DFT results

With a fit to the RPA's screening (on r²SCAN's bands), we obtain for MgZnO2 (I41/amd) a screening wave vector of 1.48 Å⁻¹.

Calculations on Sn2RbCsP2 (P3m1, trigonal) with a fit to the RPA's screening (on r²SCAN's bands) yield a screening wave vector of 1.13 Å⁻¹.

With a fit to the RPA's screening (on r²SCAN's bands), we obtain for Ga3MgGeN5 (Cmc21, orthorhombic) a screening wave vector of 1.39 Å⁻¹.

Calculations on InBi4K5Se2S8 (R-3m, rhombohedral) with a fit to the RPA's screening (on r²SCAN's bands) yield a screening wave vector of 1.19 Å⁻¹.